First-principles data

HSE run on (100) AlAu8 surface (space group C2/m, monoclinic), 17.6 Å film finished: work function = 4.76 eV